Within r2SCAN, Cu on the Fe site (CuFe) (13-fold site) in hexagonal diiron silicide (Fe2Si) (space group P-62m) (1 out of 18) is found to have a density of states within about 0.4 eV of the Fermi level of 0.459 states/eV per atom, a spin polarisation near the Fermi level of -62.02 %, a net spin moment of the cell of 35.98 μB and a largest spin moment on one atom of 2.644 μB.
Within OFR2, tetragonal Mg2HfIn (space group P4/mmm) is found to have a density of states within about 0.4 eV of the Fermi level of 0.443 states/eV per atom.
Within MS0, neutral Ge on the vanadium site (Ge_V) in tetragonal Ti2VGe2 (space group P4/mbm) (periodic cell with 30 atoms) is found to have a density of states within about 0.4 eV of the Fermi level of 0.541 states/eV per atom.
Sb on the Sn site (SbSn) in hexagonal Ni10Sn3 (space group P63/m) (1 out of 6) was studied in MS0, where its density of states within about 0.4 eV of the Fermi level equals 1.080 states/eV per atom.
monoclinic ordered InAs0.4Sb0.6 (space group C2/m) was studied in HSE06, where its density of states within about 0.4 eV of the Fermi level equals 0.458 states/eV per atom.
Al27Cu2Ni16 (space group Cm) (middle pair) was studied in PBEsol, where its density of states within about 0.4 eV of the Fermi level equals 0.256 states/eV per atom and its interaction energy of the pair (negative for attraction) equals -0.001 eV.
Within rVV10, monoclinic SbP5 (space group P21/m) is found to have a density of states within about 0.4 eV of the Fermi level of 0.130 states/eV per atom.
Within PBEsol, a neutral W vacancy (VW) (next to 6 Ta and 2 Ti) in monoclinic TiTa5W6 (space group C2/m) (periodic cell with 24 atoms) is found to have a density of states within about 0.4 eV of the Fermi level of 0.967 states/eV per atom.
The neutral B interstitial (B_i) in monoclinic Sr3Au9Ag2 (space group C2/m) (periodic cell with 28 atoms) was studied in rVV10, where its density of states within about 0.4 eV of the Fermi level equals 0.327 states/eV per atom.
Ge on the Si site (GeSi) in trigonal Sc3MnAl3Si2 (space group P31m) (1 out of 6) was studied in r2SCAN (remark: not the ground state; doubtful: the cells may differ in a second way, such as a distortion that only some of them made, so their differences needn't come from the stated change), where its density of states within about 0.4 eV of the Fermi level equals 0.423 states/eV per atom, its spin polarisation near the Fermi level equals -28.45 % and its largest spin moment on one atom equals 2.527 μB.
Within r2SCAN+rVV10, a neutral N vacancy (VN) in trigonal Ti6CN (space group P-31c) (periodic cell with 48 atoms) is found to have a density of states within about 0.4 eV of the Fermi level of 0.867 states/eV per atom.
A neutral In vacancy (VIn) in tetragonal La3In4Ge (space group I4/mcm) (periodic cell with 32 atoms) was studied in r2SCAN+SOC, where its density of states within about 0.4 eV of the Fermi level equals 0.626 states/eV per atom.
Within AM05, Pb on the In site (PbIn) (site 3 of 5) in monoclinic In5N3P2 (space group Cm) (1 out of 15) is found to have a density of states within about 0.4 eV of the Fermi level of 0.118 states/eV per atom.
BaSrIrGa (space group Cm) was studied in HSE06, where its density of states within about 0.4 eV of the Fermi level equals 0.678 states/eV per atom.
Within HSE06, neutral Mo on the W site (MoW) (site 1 of 2) in trigonal NbW2MoTe8 (space group P3m1) (periodic cell with 36 atoms) is found to have a density of states within about 0.4 eV of the Fermi level of 0.239 states/eV per atom.
Within LAK, a neutral Al vacancy (13-fold site) in Ti6Ru7Al16 (space group Fm-3m) (29-atom cell) is found to have a density of states within about 0.4 eV of the Fermi level of 0.535 states/eV per atom.
Within SOGGA, a neutral N interstitial (N_i) in orthorhombic Ba5TaN4F2 (space group Amm2) (periodic cell with 36 atoms) is found to have a density of states within about 0.4 eV of the Fermi level of 0.002 states/eV per atom.
Ta2W2S3Se5 (space group P3m1) was studied in r2SCAN-L, where its density of states within about 0.4 eV of the Fermi level equals 0.343 states/eV per atom.
In on the Sn site (InSn) (site 3 of 3) in monoclinic AuCu7Sn8 (space group P2/m) (1 out of 16) was studied in PBEsol, where its density of states within about 0.4 eV of the Fermi level equals 0.325 states/eV per atom.
In substituting for Si in TiNb2Si2 (space group P4/mbm) (1 in 12) was studied in r2SCAN-L, where its density of states within about 0.4 eV of the Fermi level equals 0.364 states/eV per atom.
Within r2SCAN, orthorhombic Cu2SnTe3 (space group Imm2) is found to have a density of states within about 0.4 eV of the Fermi level of 0.169 states/eV per atom.
Within GAM, tetragonal Fe6CoNi (space group P4/mmm) is found to have a density of states within about 0.4 eV of the Fermi level of 0.665 states/eV per atom, a spin polarisation near the Fermi level of -59.20 %, a largest spin moment on one atom of 2.800 μB, a magnetocrystalline anisotropy (positive for an easy axis) of -0.008 meV/atom, a magnetocrystalline anisotropy per volume (positive for an easy axis) of -0.112 MJ/m³ and an orbital moment of the most magnetic element of 0.051 μB.
Within PBEsol, Y on the La site (YLa) (13-fold site) in orthorhombic Mg4La2RhAg (space group Amm2) (1 out of 8) is found to have a density of states within about 0.4 eV of the Fermi level of 0.609 states/eV per atom.
Within TM, ScCoTiSi2 (space group C2/m) is found to have a density of states within about 0.4 eV of the Fermi level of 0.637 states/eV per atom.